According to PBE+D3(BJ), GaAlO₃ (space group R3m) ((0001) in-plane biaxial strain of -0.5%) has a relative change in the (0001) interplanar spacing of 1.101 %. At the DFT (PBEsol) level, 2H-carborundum ((0001) in-plane biaxial strain of +3%) shows a relative change in the (0001) interplanar spacing of -0.565 %.